First-principles data

OFR2 run on orthorhombic titanium germanide (Ti3Ge) (Cmcm) finished: average DOS within approximately ±0.4 eV of the Fermi level = 0.948 states/eV per atom
DFT-PBEsol run on rhombohedral Y10CP (R-3m), 1 + 1 superlattice finished: average DOS within approximately ±0.4 eV of the Fermi level = 1.225 states/eV per atom
DFT-HSE06 run on hexagonal intermetallic ZrAuGa (P63/mmc) finished: average DOS within approximately ±0.4 eV of the Fermi level = 0.529 states/eV per atom
DFT-PBEsol run on monoclinic Ru4SiGe (P21/c), 2 + 2 superlattice finished: average DOS within approximately ±0.4 eV of the Fermi level = 0.820 states/eV per atom, VRH shear modulus G = 108.1 GPa, modulus of elasticity (Hill average) = 286.6 GPa, Poisson's ratio from the Hill-averaged bulk and shear moduli = 0.325, longitudinal wave speed cL in a polycrystal = 6.280 km/s, transverse elastic wave velocity in the polycrystal = 3.199 km/s
mBEEF run on cubic intermetallic Ti3Pt (Pm-3m) finished: average DOS within approximately ±0.4 eV of the Fermi level = 1.362 states/eV per atom
r²SCAN-L run on tetragonal DyCuOTe (P4/nmm) finished: average DOS within approximately ±0.4 eV of the Fermi level = 0.828 states/eV per atom, spin polarization P close to the Fermi level = -79.87 %, max. atomic spin moment ms = 4.622 μ_B
MGGAC run on tetragonal intermetallic Ti4Mo (I4/m) finished: average DOS within approximately ±0.4 eV of the Fermi level = 1.348 states/eV per atom
TPSS run on orthorhombic intermetallic NbNi2 (Immm) finished: average DOS within approximately ±0.4 eV of the Fermi level = 0.748 states/eV per atom
MS2 run on hexagonal barium mercury germanide (BaHgGe) (P63/mmc) finished: average DOS within approximately ±0.4 eV of the Fermi level = 0.305 states/eV per atom
v2-sregTM run on tetragonal intermetallic NiPtAuZn (P4/mmm), 2 + 2 superlattice finished: average DOS within approximately ±0.4 eV of the Fermi level = 0.672 states/eV per atom, spin polarization P close to the Fermi level = -30.14 %, max. atomic spin moment ms = 0.753 μ_B
DFT-HSE06 run on tetragonal intermetallic Ta2WAl (P4/mmm) finished: average DOS within approximately ±0.4 eV of the Fermi level = 0.404 states/eV per atom, VRH shear modulus G = 99.66 GPa, modulus of elasticity (Hill average) = 258.4 GPa, C11 = 299.2 GPa, C12 = 178.5 GPa, C13 = 148.4 GPa
DFT-PBEsol run on monoclinic barium pernitride (C2/c) finished: average DOS within approximately ±0.4 eV of the Fermi level = 0.501 states/eV per atom
vdW-DF-cx run on cubic intermetallic CrCu3 (Pm-3m) (remark: not the ground state) finished: average DOS within approximately ±0.4 eV of the Fermi level = 0.574 states/eV per atom, spin polarization P close to the Fermi level = 3.16 %, max. atomic spin moment ms = 3.371 μ_B
rev-vdW-DF2 run on tetragonal indium bismuthide (P4/nmm) finished: average DOS within approximately ±0.4 eV of the Fermi level = 0.356 states/eV per atom
DFT-PBEsol run on orthorhombic BaPtGaSnGe (Aem2), 1 + 1 superlattice finished: average DOS within approximately ±0.4 eV of the Fermi level = 0.353 states/eV per atom
optB88-vdW run on hexagonal intermetallic NbPd2Al (P63/mmc) finished: average DOS within approximately ±0.4 eV of the Fermi level = 0.652 states/eV per atom